First-principles data

Cu_Si in TiSi(210) (Si/Ti-terminated, site depth 3.4 Å), axes b < c < a | rev-vdW-DF2 | perpendicular height of copper measured from the outermost atoms of the clean surface -3.37 Å | distance of Cu from the ideal lattice position 0.04 Å | closest copper–silicon contact distance 2.30 Å | closest copper–titanium contact distance 2.54 Å | Bader effective charge of Cu -1.14 e | maximum host-atom displacement 0.07 Å